When 1.56 at.% Tl-substituted Ge (Fd-3m, impurity density 6.8×10²⁰ cm⁻³) (periodic charge-neutral doping, pristine r2SCAN lattice constants, SOC not included, using the L-valley conduction band edge) is calculated with HSE06 on r²SCAN geometries (remark: this method missed its lab check), the rise of the absorption edge (undoped host with as many holes in jellium) is 0.588 eV, the optical effective mass (undoped host with as many holes in jellium) is 0.289 m_e and the unscreened plasma energy (undoped host with as many holes in jellium) is 1.80 eV.

We ran TASK on r²SCAN geometries on Si-doped InAs (F-43m, 5.6×10²⁰ cm⁻³, 3.12% of As sites substituted) (periodic doping, neutral charge state, lattice vectors held at pristine r2SCAN+rVV10 values, SOC off) (remark: the same calculation in HSE06 missed its lab check) and found that its rise of the absorption edge is 0.361 eV, its optical effective mass of the holes is 0.457 m_e and its unscreened plasma energy is 1.29 eV.

We ran LAK on r²SCAN geometries on Te-doped InP (F-43m, 3.1×10²⁰ cm⁻³, 1.56% of P sites substituted) (periodic doping, neutral charge state, lattice vectors held at pristine r2SCAN+rVV10 values, SOC off) (remark: the same calculation in HSE06 missed its lab check) and found that its rise of the absorption edge (undoped host with as many electrons in rigid bands) is 0.810 eV, its optical effective mass (undoped host with as many electrons in rigid bands) is 0.280 m_e and its unscreened plasma energy (undoped host with as many electrons in rigid bands) is 1.23 eV.

We ran r²SCAN on GaAs (F-43m) with 6.25% of the Ga atoms replaced by Mg (1.4×10²¹ cm⁻³) (periodic neutral impurities, r2SCAN lattice of the undoped host, spin-orbit coupling neglected) (remark: the same calculation in HSE06 missed its lab check) and found that its rise of the absorption edge is 0.699 eV, its optical effective mass of the holes is 0.473 m_e and its unscreened plasma energy is 2.00 eV.